monoclinic hafnium dioxide, Pd_Hf defect, M_tot = 1 μ_B at q = -1, M_tot = 0 μ_B at q = -2, metastable state at q = -1
functional: DD-r2SCAN
mass-weighted lattice relaxation ΔQ between the -1 and -2 charge states: 5.55 amu^½ Å
maximum displacement of any atom between the q = -1 and q = -2 geometries: 0.46 Å